Task: estimate the r2SCAN meta-GGA result for V2ZnC (P63/mmc).
Answer: compression modulus 176 GPa

Q: What does HSE06 hybrid DFT give for Rb2PbBr3Cl (Immm)?
A: The calculated minimum vertical gap between the valence and conduction bands is 2.87 eV, the calculated band gap with SOC is 2.04 eV and the calculated smallest same-k valence-to-conduction gap with SOC is 2.04 eV.

Q: What does r2SCAN meta-GGA give for Ca3PdAl3Ge2 (P-62m)?
A: The interband ε2 at 0.5 eV is 8.4, the interband ε2 at 0.75 eV is 9.2, the interband ε2 at 1 eV is 17, the interband ε2 at 1.25 eV is 32, the interband ε2 at 1.5 eV is 25 and the interband ε2 at 2 eV is 20.

Q: What does r2SCAN meta-GGA give for V5Cr (Cmmm)?
A: The chromium site moment is -0.50 Bohr magnetons.

Q: What does r²SCAN+rVV10 give for Fr2USe3 (Cmcm)?
A: The energy above the ground-state hull is 0.0 meV atom⁻¹, the volumetric mass density is 6.11 g cm⁻³ and the ΔEf with SOC is -1.484 eV per atom.

Task: estimate the r²SCAN+U result for Na4FeRhO6 (C2).
Answer: iron site moment 3.94 Bohr magnetons and rhodium site moment -0.88 Bohr magnetons

Q: What does r2SCAN meta-GGA give for MnRu5Ir6 (Cmmm)?
A: The per-atom electron population of the occupied Mn(3d) states is 5.5, the barycentre of the filled part of the Mn 3d band referenced to the Fermi energy is -3.00 eV, the per-atom electron population of the occupied Ru(4d) states is 7.2, the barycentre of the filled part of the Ru 4d band referenced to the Fermi energy is -3.29 eV, the per-atom electron population of the occupied Ir(5d) states is 7.8 and the barycentre of the filled part of the Ir 5d band referenced to the Fermi energy is -3.79 eV.

Q: What does r2SCAN meta-GGA give for Na2CdSiS4 (I-4)?
A: The S quadrupolar coupling constant CQ (absolute value) is 18.3 MHz and the highest nuclear quadrupole resonance frequency of sulfur is 9.62 MHz.

Task: estimate the r2SCAN meta-GGA result for Cu5AlGe (P4/mmm).
Answer: ρλ product along the least favorable axis 9.49 ×10⁻¹⁶ Ω m²

Q: What does r2SCAN meta-GGA give for RbLi2Cd2F7 (I4/mmm)?
A: The energy above the ground-state hull is 83 meV atom⁻¹, the cohesive energy is 3.74 eV per atom and the volumetric mass density is 4.50 g cm⁻³.

Task: estimate the r²SCAN+rVV10 result for HfHSeBr (R3m).
Answer: valence-band separation Ev1 − Ev2 0.77 eV

Q: What does r2SCAN meta-GGA give for Ti4ZnC2Sb (P-6m2)?
A: The 450 nm reflectance is 41 %, the 550 nm reflectance is 46 %, the 633 nm reflectance is 57 % and the 650 nm reflectance is 59 %.